DFT results

The initial uptake of bis(ethylcyclopentadienyl)ruthenium after the inhibitor bis(dimethylamino)dimethylsilane (100 Pa; a layer with a one-molecule gap in each cell wherever it stays, which leaves SiOCH with none) on Cu2O(100) representing native copper oxide (bridging OH density 5.6 nm⁻²) versus methyl-functionalized a-SiO2 representing SiOCH (Si-CH3 density 2.8 nm⁻², OH density 1.4 nm⁻²) (precursor gas at 10 Pa) was studied in transition-state theory on optB88-vdW//r²SCAN+rVV10 (no better than guessing on published processes) (remark: r2SCAN+rVV10 missed its lab check on sticking probabilities; first steps on ideal surfaces, not a film's selectivity; one patch of a glass that a learned potential made; the limits are for a further step that takes 1 s or no time; the slab may have a lower form; this approach missed its lab check on selectivity; uptake on SiOCH may be too high; uptake on oxidised Cu is rough), where its lower bound on log₁₀(r_Cu,ox/r_SiOCH) for oxidized Cu at 150 °C equals 6.7 and its upper limit of log10 of the uptake rate on oxidized Cu over that on SiOCH at 150 °C equals 18.1.